DFT results

Task: estimate the r2SCAN+rVV10 result for the (0 0 1) surface of AuCrTe4 [P2/m, no. 10] (terminated by a half layer of Te over a half layer of Au, a half layer of Te and Te).
Answer: moment within spheres of topmost atoms (Cr) 3.25 μB

Task: estimate the r2SCAN meta-GGA result for the (0 0 1) surface of Eu2SiN3 [Cmce, no. 64] (terminated by N over Eu).
Answer: moment within spheres of topmost atoms (Eu) 6.39 μB

Task: estimate the r2SCAN+U result for the (0001) surface of MnHfO3 [R-3, no. 148] (terminated by Mn over 3 O).
Answer: moment within spheres of topmost atoms (Mn) 3.95 μB

Q: What does r2SCAN meta-GGA give for the (1 0 1) surface of Cr3Al4 [I4/mmm, no. 139] (terminated by a half layer of Cr over Al and Cr)?
A: The moment within spheres of topmost atoms (Cr) is 3.78 μB.